First-principles data

Formula & Space group & Case & Theory & Remark & Surface energy σ [J/m²] \\
\hline
Ti$_{2}$Sn$_{3}$(1 0 1) surface & Cmce, #64 & - & r2SCAN & - & 1.1 \\
LiZn2AlSe4 & I-42m & (110) surface & r2SCAN & - & 0.5 \\
Na$_{6}$MnTe$_{4}$(21-31) surface & P6$_{3}$mc, #186 & - & r2SCAN+rVV10 & - & 0.4 \\
RbEr$_{2}$Cu$_{3}$Se$_{5}$(0 0 1) surface & Cmcm, #63 & - & r2SCAN & - & 0.4 \\
Cu$_{2}$BeSnTe$_{4}$(1 1 2) surface & I-42m, #121 & - & r2SCAN & - & 0.4 \\
stibnite Sb$_{2}$S$_{3}$(1 0 1) surface & Pnma, #62 & - & r2SCAN+rVV10 & - & 0.3 \\
Mg3ZnTe4 & I-42m & (102) surface & r2SCAN+rVV10 & - & 0.5 \\
(1 0 0)-oriented perovskite LaPdO3 surface & - & - & r2SCAN & - & 0.9 \\
Mg2Ni4C & Fd-3m & (210) surface, no spin & r2SCAN & perhaps lowered by a distortion & 0.7 \\
Pb$_{4}$MnSn$_{11}$Te$_{16}$(1 1 -1) surface & Cm, #8 & - & r2SCAN+rVV10 & - & 0.4 \\
Mg2SeS & P-4m2 & (113) surface & r2SCAN+rVV10 & - & 0.9 \\
Ca$_{8}$Ti$_{7}$SiO$_{24}$(1 0 1) surface & I4/m, #87 & - & r2SCAN & - & 1.2 \\
Sc$_{16}$Ge$_{7}$SbSe$_{32}$(1 1 1) surface & P-43m, #215 & - & r2SCAN & - & 0.5 \\
La4In2O & I4/mmm & (112) surface & r2SCAN+rVV10 & - & 0.9 \\
In3AlN4 & Cm & (10-1) surface & r2SCAN+rVV10 & - & 1.8 \\
Er$_{2}$Pd$_{5}$Au$_{5}$(3 1 1) surface & C2/m, #12 & - & RPBE & - & 0.8 \\